Computed values

## HfTiSnS6 in R-3
B1WC results
theoretical band gap: 1.21 eV